Calculated properties

Compound & Case & Theory & Remark & Surface stress σ$_s$ parallel to the 6.73 Å side of the cell (+ tensile, − compressive) [N/m] & Transverse surface stress (90° to the 6.73 Å cell axis, tensile > 0) [N/m] & Shear surface stress along the 6.73 Å cell edge (absolute value) [N/m] \\
\hline
freestanding (-111)-oriented monoclinic Hf$_{0.5}$Zr$_{0.5}$O$_2$ (P21/c) thin film with a thickness of 5 cation layers & Hf planes alternating with Zr planes, H$_2$O coverage: 6 per 44 Å² cell on each face & r²SCAN+rVV10 & not checked against measurements & 1.61 & 1.07 & 0.25 \\